Calculated properties

crystal; system; method; result
aluminium nitride; neutral Al monovacancy in a sheet, 32-atom simulation cell; PBE; "height between the outermost atoms 0.000 Å; mean outward shift of the defect site's first shell of neighbours 0.105 Å; largest shift of a host atom 0.105 Å"
TaAsBr; neutral As monovacancy in a sheet, 36-atom simulation cell; PBE; "height between the outermost atoms 3.986 Å; mean outward shift of the defect site's first shell of neighbours -0.091 Å; largest shift of a host atom 0.385 Å"
antimony tritelluride; neutral Te monovacancy (6-fold site) in a sheet, 35-atom simulation cell; PBE; "height between the outermost atoms 7.651 Å; mean outward shift of the defect site's first shell of neighbours -0.077 Å; largest shift of a host atom 0.264 Å"
nickel monohydride; (001)-oriented slab, approx. thickness 11 Å, V instead of the outermost Ni; PBEsol; "height between the outermost atoms 10.81 Å; distance from a replaced site to the nearest atom of the rest of the film 1.963 Å"